Q: What does LAK give for Ga4C3 in C2/m?
A: The onset of strong absorption (10 per μm) is 2.933 eV, the reflectance at 589 nm is 28.76 %, the refractive index at 589 nm is 3.312, the extinction coefficient at 589 nm is 0.056, the refractive index at 193 nm is 2.506 and the extinction coefficient at 193 nm is 1.936.

Q: What does GGA-PBEsol give for SrScAgSe3 in Cmcm?
A: The onset of strong absorption (10 per μm) is 1.953 eV, the reflectance at 589 nm is 37.23 %, the refractive index at 589 nm is 3.916, the extinction coefficient at 589 nm is 0.887, the refractive index at 193 nm is 1.977 and the extinction coefficient at 193 nm is 1.905.

Q: What does r²SCAN give for the point defect C_{Ge} in ordered Ge1.5Si1.5N4 in P-6 (site fraction 1/6)?
A: The onset of strong absorption (10 per μm) is 5.204 eV, the reflectance at 589 nm is 13.32 %, the refractive index at 589 nm is 2.149, the extinction coefficient at 589 nm is 0.000, the refractive index at 193 nm is 2.612 and the extinction coefficient at 193 nm is 0.587.

Q: What does r2SCAN+D3(BJ) give for LaBiO2Br2 in P4mm?
A: The onset of strong absorption (10 per μm) is 3.986 eV, the reflectance at 589 nm is 17.86 %, the refractive index at 589 nm is 2.464, the extinction coefficient at 589 nm is 0.000, the refractive index at 193 nm is 2.221 and the extinction coefficient at 193 nm is 1.971.

Measurements on ZnSe (F-43m) find a refractive index of 2.4 (infrared).
Q: What does HSE12 give for zinc monoselenide in C222?
A: The onset of strong absorption (10 per μm) is 3.797 eV, the reflectance at 589 nm is 24.42 %, the refractive index at 589 nm is 2.954, the extinction coefficient at 589 nm is 0.013, the refractive index at 193 nm is 2.601 and the extinction coefficient at 193 nm is 2.331.

Task: estimate the GGA-PBEsol result for LuScInF7 in Immm.
Answer: onset of strong absorption (10 per μm) 4.487 eV, reflectance at 589 nm 8.026 %, refractive index at 589 nm 1.791, extinction coefficient at 589 nm 0.000, refractive index at 193 nm 1.609 and extinction coefficient at 193 nm 0.268

Task: estimate the GGA-PBEsol result for Al6AsP5 in R3.
Answer: onset of strong absorption (10 per μm) 3.100 eV, reflectance at 589 nm 30.09 %, refractive index at 589 nm 3.430, extinction coefficient at 589 nm 0.000 and extinction coefficient at 193 nm 2.702

Q: What does HSE give for BaCuNiF6 in C2?
A: The onset of strong absorption (10 per μm) is 4.256 eV, the reflectance at 589 nm is 4.985 %, the refractive index at 589 nm is 1.575, the extinction coefficient at 589 nm is 0.000, the refractive index at 193 nm is 1.562 and the extinction coefficient at 193 nm is 0.004.